DFT results

Zn2CdMg3O6 in P3m1, neutral zinc-on-magnesium antisite defect (site 2 of 3), calculated in a cell of 36 atoms / WC / calculated largest E_g near the Fermi energy 0.896 eV / calculated highest occupied to lowest unoccupied eigenvalue gap 0.896 eV
Fe3Ni5 in P2/m / LDA / mean bond length at the Ni site for 12-fold coordination 2.439 Å
MnMgGe, film, in (001) orientation,, around 13 Å in thickness / PBE (remark: doubtful) / N(E) within ~0.2 eV of E_F 0.562 states/eV per atom / spin polarization near E_F -35.05 %
ordered Cs0.5Rb0.5, film, in (010) orientation,, approximately 13 Å thick, indexed in the unit cell of the ordered structure / PBE+D3(BJ) / calculated band gap 0.00 eV
SnSi2Ge3 in P3m1, vanadium substitutional on tin, substituted fraction x = 1/4 / PBEsol (remark: doubtful) / substitution energy 2.00 eV
ordered Mg0.5Cd0.5F2 in P4/mmm / WC / calculated largest E_g near the Fermi energy 3.876 eV / calculated highest occupied to lowest unoccupied eigenvalue gap 3.876 eV
Ge3Si2 in Cm / PW91 / calculated largest E_g near the Fermi energy 0.502 eV / calculated highest occupied to lowest unoccupied eigenvalue gap 0.502 eV [experimental value: Si0.4Ge0.6 (alloy, amorphous): optical gap 1.53 eV (film, hydrogenated (about 10 at.% H), E04 gap (absorption 10^4 cm-1), photothermal deflection spectroscopy)]
Sn3Zr3N8 in R-3m, neutral zirconium vacancy (6-fold site), calculated in a cell of 28 atoms / LAK / M_tot per cell 4 Bohr magnetons / max. atomic spin moment m_s 0.412 Bohr magnetons